Simulation summary

compound  symmetry  system  theory  phonon frequency ω of the strongest Raman-active mode with 275 < ω < 335 cm⁻¹ [cm^-1]  Raman efficiency of the most intense line between 275 and 335 cm⁻¹ [10⁻⁹ per cm and steradian]  combined scattering efficiency of all Raman peaks from 275 to 335 cm⁻¹ (longitudinal optical phonons omitted) [10⁻⁹ per cm and steradian]  integrated intensity of the strongest Raman peak between 275 and 335 cm⁻¹ relative to the total above 50 cm⁻¹ (LO modes excluded) [%]  highest zone-centre vibrational wavenumber excluding the longitudinal-optical (LO) shift [cm^-1]
LiNaNb2O6  R3  window: 275 335  r²SCAN+rVV10  287  148.1  267.7  2  908